DFT results

compound & method & remark & result \\
\hline
one K atom on free-standing monolayer h-BN with a four-atom hole (one N and its three neighbours) whose 6 rim atoms are replaced by O & HSE06+rVV10 on r2SCAN+rVV10 geometries & not checked against measurements; leaving the opening costs more & permeation barrier across the sheet, referenced to the landing site 0.15 eV \\
K single atom + 2 V_Se (adjacent, both top layer) in free-standing 1H-WSe2 monolayer & HSE06+rVV10 on r2SCAN+rVV10 geometries & not checked against measurements & ΔE‡ for downward passage through the sheet, relative to the landing site on the upper face 7.93 eV; energy barrier for penetration through the sheet from below, measured from the landing site 7.43 eV \\
one Mo atom on free-standing monolayer 1H-MoS2 with two neighbouring empty S columns & r2SCAN+rVV10 & not checked against measurements; a lower path may be missing; leaving the opening costs more & permeation barrier across the sheet, referenced to the landing site 1.90 eV; activation energy for penetration of the sheet from its lowest-energy site 2.13 eV \\
single Co atom on free-standing ML 1T-PtS2 with a top-bottom S vacancy pair at the shortest possible separation & RPBE on r2SCAN+rVV10 geometries & not checked against measurements; the saddle is unconfirmed; the empty opening is metastable; assumes that the spin changes freely; leaving the opening costs more & permeation barrier across the sheet, referenced to the landing site 0.83 eV \\
single W adatom on a free-standing pristine hexagonal SiO2 bilayer & rev-vdW-DF2 on r2SCAN+rVV10 geometries & not checked against measurements; the top is a crossing of two electronic states; a lower site may be missing; a trap on the path costs more to leave; assumes that the spin changes freely & permeation barrier across the sheet, referenced to the landing site 1.09 eV \\
single Ag atom on freestanding graphene with a divacancy whose 4 edge carbons each bind a single H & RPBE on r2SCAN+rVV10 geometries & not checked against measurements & permeation barrier across the sheet, referenced to the landing site 2.67 eV \\
one Mn atom on a free-standing trigonal-prismatic (1H) WSe2 monolayer with two adjacent Se top-bottom pairs missing & RPBE on r2SCAN+rVV10 geometries & not checked against measurements; assumes that the spin changes freely; leaving the opening costs more & permeation barrier across the sheet, referenced to the landing site 1.34 eV; activation energy for penetration of the sheet from its lowest-energy site 1.12 eV \\
isolated Al atom on defective free-standing ML 1H-TaS2 (one V_S, upper S sublayer) & r2SCAN+rVV10 on rev-vdW-DF2 geometries & not checked against measurements; noisy, as this method makes the sheet falsely magnetic & ΔE‡ for downward passage through the sheet, relative to the landing site on the upper face 3.01 eV; energy barrier for penetration through the sheet from below, measured from the landing site 2.59 eV \\
Ni (single atom) / free-standing pristine 1L 1H-NbS2 & RPBE on rev-vdW-DF2 geometries & not checked against measurements & permeation barrier across the sheet, referenced to the landing site 2.41 eV \\
one W atom on free-standing monolayer 1H-MoS2 with one S vacancy in the upper face, at 6% biaxial tension & HSE06+rVV10 on r2SCAN+rVV10 geometries & not checked against measurements & ΔE‡ for downward passage through the sheet, relative to the landing site on the upper face 1.01 eV; energy barrier for penetration through the sheet from below, measured from the landing site 1.01 eV \\
single Zr atom on unsupported single-vacancy (SV) graphene, one C removed and the 3 vacancy-edge atoms exchanged for N & rev-vdW-DF2 on r2SCAN+rVV10 geometries & not checked against measurements; leaving the opening costs more & permeation barrier across the sheet, referenced to the landing site 1.83 eV \\
single Ca atom on freestanding h-BN monolayer with a 21.8° tilt grain boundary of pentagon-heptagon (5-7) pairs containing B-B bonds & rev-vdW-DF2 on r2SCAN+rVV10 geometries & not checked against measurements & ΔE‡ for downward passage through the sheet, relative to the landing site on the upper face 5.07 eV; energy barrier for penetration through the sheet from below, measured from the landing site 5.09 eV \\
isolated Sn atom on defective free-standing ML 1H-MoS2 (one V_S, upper S sublayer) & RPBE on r2SCAN+rVV10 geometries & not checked against measurements; assumes that the spin changes freely & ΔE‡ for downward passage through the sheet, relative to the landing site on the upper face 7.17 eV; energy barrier for penetration through the sheet from below, measured from the landing site 5.48 eV \\
single Y atom on unsupported graphene with one V_C point defect & rev-vdW-DF2 on r2SCAN+rVV10 geometries & not checked against measurements & permeation barrier across the sheet, referenced to the landing site 5.32 eV \\
one Co atom on a free-standing GaSe monolayer missing one Se atom from its upper face & r2SCAN+rVV10 & not checked against measurements; a trap on the path costs more to leave; from below, a trap on the path costs more to leave; leaving the opening costs more & ΔE‡ for downward passage through the sheet, relative to the landing site on the upper face 1.26 eV; energy barrier for penetration through the sheet from below, measured from the landing site 0.03 eV \\
single Mo atom on unsupported pristine single-layer graphene at 6% equibiaxial tensile strain & rev-vdW-DF2 on r2SCAN+rVV10 geometries & not checked against measurements; assumes that the spin changes freely & permeation barrier across the sheet, referenced to the landing site 3.73 eV \\
one W adatom on unsupported graphene with a divacancy whose 4 edge carbons are replaced in alternation by N and O & r2SCAN+rVV10 & not checked against measurements; a trap on the path costs more to leave; assumes that the spin changes freely; leaving the opening costs more & permeation barrier across the sheet, referenced to the landing site 2.32 eV \\
single Ti atom on freestanding pristine monolayer 1T-PtSe2 & RPBE on r2SCAN+rVV10 geometries & not checked against measurements; may not be converged; a trap on the path costs more to leave & permeation barrier across the sheet, referenced to the landing site 0.14 eV \\
Sr single atom on defective free-standing 1H-TaS2 monolayer with one missing Ta atom & RPBE on rev-vdW-DF2 geometries & not checked against measurements; a trap on the path costs more to leave; the highest hop lies on one face, not in the crossing & permeation barrier across the sheet, referenced to the landing site 1.05 eV \\
In on free-standing 1L h-BN with an H-passivated single-ring hexavacancy, one H on each of its 6 edge atoms & r2SCAN+rVV10 & not checked against measurements & permeation barrier across the sheet, referenced to the landing site 1.42 eV \\
individual Pd atom on a substrate-free, vacancy-free h-BN single layer & r2SCAN+rVV10 & not checked against measurements & permeation barrier across the sheet, referenced to the landing site 6.98 eV \\
isolated Sc atom on unsupported graphene with a divacancy whose rim has 4 C sites occupied by O & r2SCAN+rVV10 & not checked against measurements; leaving the opening costs more & permeation barrier across the sheet, referenced to the landing site 0.78 eV; activation energy for penetration of the sheet from its lowest-energy site 1.26 eV \\
Na single atom + 2 V_S (adjacent, both top layer) in free-standing 1H-MoS2 monolayer & r2SCAN+rVV10 & not checked against measurements & ΔE‡ for downward passage through the sheet, relative to the landing site on the upper face 6.63 eV; energy barrier for penetration through the sheet from below, measured from the landing site 6.41 eV \\
single Cs atom on free-standing ML 1H-MoS2 with one empty S column & r2SCAN+rVV10 & not checked against measurements; assumes that the spin changes freely & permeation barrier across the sheet, referenced to the landing site 8.68 eV \\
lone hafnium adatom on suspended monolayer 1H-WS2 with one oxygen dopant replacing an S atom of the upper face & r2SCAN+rVV10 & not checked against measurements & ΔE‡ for downward passage through the sheet, relative to the landing site on the upper face 3.55 eV; energy barrier for penetration through the sheet from below, measured from the landing site 2.07 eV \\
Au single atom on defective free-standing 1H-WS2 monolayer with one missing W atom & rev-vdW-DF2 on r2SCAN+rVV10 geometries & not checked against measurements; may not be converged; leaving the opening costs more & permeation barrier across the sheet, referenced to the landing site 0.21 eV \\
single Ca adatom on a free-standing pristine hexagonal SiO2 bilayer & r2SCAN+rVV10 & not checked against measurements & permeation barrier across the sheet, referenced to the landing site 1.60 eV \\
one Pd atom on free-standing graphene with a divacancy whose 4 rim atoms are replaced by O & r2SCAN+rVV10 & not checked against measurements & permeation barrier across the sheet, referenced to the landing site 2.26 eV \\
lone palladium adatom on suspended monolayer 1H-MoS2 with one oxygen dopant replacing an S atom of the upper face & RPBE on r2SCAN+rVV10 geometries & not checked against measurements; the top is a crossing of two electronic states & ΔE‡ for downward passage through the sheet, relative to the landing site on the upper face 5.58 eV; energy barrier for penetration through the sheet from below, measured from the landing site 5.80 eV \\
one N atom on free-standing pristine hexagonal bilayer SiO2 & RPBE-D3(0) on r2SCAN+rVV10 geometries & r2SCAN+rVV10 missed the one such barrier measured; the atom probably desorbs more easily than it passes; partly strain, at r2SCAN+rVV10's lattice constant & activation energy for crossing the sheet from the site where it lands 0.44 eV \\
single Ti atom on unsupported pristine single-layer graphene at 2% equibiaxial tensile strain & rev-vdW-DF2 on r2SCAN+rVV10 geometries & not checked against measurements; assumes that the spin changes freely & permeation barrier across the sheet, referenced to the landing site 6.14 eV \\
one Al atom adsorbed on 6% biaxially tensile-strained free-standing monolayer h-BN with a single B vacancy & r2SCAN+rVV10 & not checked against measurements; the atom falls into the opening, which then holds it; leaving the opening costs more & permeation barrier across the sheet, referenced to the landing site 0.00 eV \\